First-principles data

compound	theory	remark	static relative permittivity εr
amorphous Sn47Zn30Zr23 oxide	DFT-r2SCAN	a learned potential made the glass	15.8
amorphous Y20.4Si14.1Al2.6O62.8	DFT-r2SCAN	a learned potential made the glass	11.5
amorphous GeAsTe (atomic ratio Ge:As:Te = 34:30:36)	DFT-r2SCAN	a learned potential made the glass	20.8
amorphous Hf68Ge25Al7 oxide	DFT-r2SCAN	a learned potential made the glass	15.0
amorphous Si26.2Ba10.7O63.1	DFT-r2SCAN	a learned potential made the glass	7.50
amorphous Al26La8.4B5.6O60	DFT-r2SCAN	a learned potential made the glass	12.1
amorphous Si26.2Ca5.7Al3.9O64.1	DFT-r2SCAN	a learned potential made the glass	5.57
amorphous Hf18.9La14.8Al4.2O54.1N8.1	DFT-r2SCAN	a learned potential made the glass	22.3